DFT results

Crystal; Case; Method; Remark; Result
•Si≡Si_2O defect in the near-interface region of HfO2/SiO2 on (001)-oriented Si (structural model 2); 0.5 Å into the Si from interface 1, the upper (001) face of Si against SiO2, total charge 0, reaction: Si• + NH3 → Si-NH2 + H; r2SCAN; "one path at one site in one model; the bonds that change differ from those named; the released atom ends up bonded, not free; not checked against measurements"; "energy of the transition state relative to the neutral dangling bond alone and NH3 in the gas -0.19 eV; energy of the final state relative to the neutral dangling bond alone and NH3 in the gas -1.62 eV"
Ge dangling bond with mixed back-bonding (two Si, one Ge) near SiO2-covered relaxed Si0.25Ge0.75(001); 1.4 Å into the Si0.25Ge0.75 from interface 1, total charge 0, reaction: Ge• + NH3 → Ge-NH2 + H; r²SCAN+rVV10; "one path at one site in one model; the released atom ends up bonded, not free; an end point may not be fully relaxed; not checked against measurements"; energy of the transition state relative to the neutral dangling bond alone and NH3 in the gas 1.43 eV